First-principles data

Calculations on an O vacancy with added 2 F near the interface of SiO2 on Si0.75Ge0.25(001) strained to Si (a-SiO₂ side of interface 1, d = 5.6 Å) with r²SCAN (remark: one site in one model; its depth differs with its charge; not checked against measurements) yield a binding energy (positive if bound) relative to 2 separate atoms of interstitial F 5.3 Å into the amorphous SiO2 (Fermi level at the VBM of Si0.75Ge0.25) of 4.94 eV, a binding energy (positive if bound) relative to 2 separate atoms of interstitial F 5.3 Å into the amorphous SiO2 (Fermi level at mid-gap of Si0.75Ge0.25) of 4.37 eV and a binding energy (positive if bound) relative to 2 separate atoms of interstitial F 5.3 Å into the amorphous SiO2 (Fermi level at the CBM of Si0.75Ge0.25) of 3.80 eV.